At the r2SCAN+rVV10, at 300 K with vibrations level, cubic CrCd$_{3}$Al$_{28}$Sb$_{32}$ (space group P$\bar{4}$3m) shows a volume at 300 K with vibrations by r2SCAN of 29.70 Å³ per atom.
At the r2SCAN+DMFT at 600 K with a fixed double counting level, orthorhombic FeNiB$_{2}$ (space group Pmc2$_{1}$) (double counting: fixed, bands: r2scan, kelvin: 600) shows a resistivity's change with a tenth of the assumed scattering rate of 57 %.
According to r2SCAN, rhombohedral ordered RuSe$_{0.5}$S$_{1.5}$ (space group R$\bar{3}$) has a net moment of 0.00 μB per atom.
At the r2SCAN+rVV10 level, the (100) surface of HfIrAs (space group Pnma) shows a work function of 3.77 eV.
According to r2SCAN, cubic Hf$_{4}$IrPt$_{3}$Sn$_{4}$ (space group P$\bar{4}$3m) has an energy of formation of -1.02 eV per atom.
According to r2SCAN, YF2 (space group I4/mmm) has a volume of 13.9 Å³ per atom.
According to r2SCAN, the (112) surface of Ni3Rh8 (space group C2/m) has a surface energy of 2.28 J/m².
According to HSE06, on the structure from r2SCAN, of the electrons alone, at long wavelengths, rhombohedral Gd$_{9}$Ti$_{6}$NbO$_{28}$ (space group R$\bar{3}$m) has a refractive index of 2.194 and a birefringence of 0.065.
According to HSE06, Na2MgZrS4 (space group P2/m) has a calculated band gap of 1.98 eV.
At the r2SCAN level, rhombohedral OsTc$_{5}$N$_{3}$ (space group R3m) shows a bulk modulus of 376 GPa.
At the r2SCAN, from the optical spectrum level, tetragonal TiAl$_{3}$ (space group I4/mmm) shows a plasma energy of the free electrons of 3.34 eV.
At the HSE06, on the structure from r2SCAN+U level, orthorhombic CoTiTa$_{2}$O$_{8}$ (space group Cmmm) shows an electronic permittivity of 5.18.
According to r2SCAN, Ba2PtO3 (space group Immm) has an energy of formation of -2.18 eV per atom.
At the a fit to the RPA's screening (on r2SCAN's bands) level, MgBeSi2N4 (space group Pmn21) shows an inverse range of the screening of 1.44 Å⁻¹.
According to a photodiode's simulation (drift-diffusion, with HSE06's gap and AMSET on r2SCAN's bands), orthorhombic BaSnGePN$_{5}$ (space group P2$_{1}$2$_{1}$2$_{1}$) (wavelength: 248, thickness: 2000, diameter: 50, bias: 3, gap: HSE06, bands: semilocal) has a photodiode bandwidth of 4.07 GHz, a quantum efficiency at 248 nm of 100 %, a bandwidth-efficiency product of 4.07 GHz and a saturation current density of 257.4 A/cm².
According to r2SCAN, hexagonal VSi$_{2}$ has a density of 4.75 g/cm³, an energy above competing phases of -115 meV/atom, a cohesive energy of 5.13 eV/atom and a states at Fermi level of 0.52 per eV per atom. As measured, it has a density of 4.71 g/cm³ (CrSi2 type, X-ray).